Crystal, System, Theory, Remark, Result
the reaction HCOOH* → HCO* + OH* on Ir(111) precovered with 1.9 (EtCp) per nm², 1.61 nm² cell, RPBE//rev-vdW-DF2, not checked against measurements, reaction energy (each species adsorbed separately) 0.68 eV
the reaction cyclo[CH(Si)CHCHCHCH]* → (Cp)* + Si* on Co/Si-terminated CoSi2(110), -, rev-vdW-DF2, not checked against measurements, reaction energy (each species adsorbed separately) -0.09 eV
reaction Al(CH3CH(CH2)CH3)(hfac)* → Al(hfac)* + CH3CH(CH2)CH3* on Al/Cu-terminated η2-CuAl(001) (axes b < c < a), hfac: hexafluoroacetylacetonate, rev-vdW-DF2, this method puts whole depositions too far uphill, reaction energy (each species adsorbed separately) 0.61 eV
reaction Ti(CH3)Cp2* → Ti(CH3)(Cp)* + (Cp)* on Si-terminated TiSi(210) (axes b < c < a), -, r2SCAN+rVV10//rev-vdW-DF2, this method puts whole depositions too far uphill, reaction energy (each species adsorbed separately) -0.80 eV
CO2(ads) → CO(ads) + O(ads) over O-precovered (12.3 per nm²) Ru/Si-terminated RuSi(110) of the CsCl type, supercell area of 0.97 nm², rev-vdW-DF2, "not checked against measurements; the surface itself rearranges; the layer rearranges into a lower form than its reference; the layer rearranges into a higher form than its reference, and a lower one may exist; the layer has a lower arrangement that the search missed; the search may have missed a lower arrangement of the layer; may include a further rebuilding of the surface", reaction energy (each species adsorbed separately) -0.34 eV
ZnF2 (110), "ligand transfer F* + NbCl5 → Cl* + NbFCl4, which hands Cl to a top Zn atom (originally bonded to 5 F), 1.65 nm² supercell", ωB97M-V//r2SCAN+rVV10, not checked against measurements; the product has a lower form, reaction energy (from the separated reactants to the separated products) -0.04 eV; desorption energy of the gaseous product 1.82 eV
"H-transfer step from adsorbed CH3NCH to the Ni(111) surface, CH3NCH* → CH3NC* + H*", -, r2SCAN+rVV10//rev-vdW-DF2, not checked against measurements, reaction energy (each species adsorbed separately) -0.06 eV
bare amorphous Al2O3, "etch step *AlBr + HBr(g) → *AlBr-Br + H (on 1 Br) (HBr splitting its H-Br bond; once the site has reacted with 1 HBr), at a site with one Al that starts bonded to O at 1.71, O at 1.79, O at 1.82 and Br at 2.27 Å, 1.11 nm² cell", HSE06-D3(BJ)//r2SCAN+rVV10, not checked against measurements; one patch of a glass that a learned potential made; other bonds change too; the product isn't quite the equation's, reaction energy (from the separated reactants to the product) -0.47 eV